Computed values

crystal & symmetry & case & functional & remark & total magnetisation of a 2-atom cell strained 48% in tension [μB] & total magnetisation of a 2-atom cell strained 49.5% in tension [μB] & total magnetisation of a 2-atom cell strained 50.2% in tension [μB] & total magnetisation of a 2-atom cell strained 51% in tension [μB] & total magnetisation of a 2-atom cell strained 54% in tension [μB] & total magnetisation of a 2-atom cell strained 57% in tension [μB] \\
\hline
cobalt & No. 194 & in uniaxial strain normal to (11-20), lateral lattice held & GGA-PBEsol & past the first instability in PBEsol & 3.78 & 3.78 & 3.79 & 3.79 & 3.8 & 3.81 \\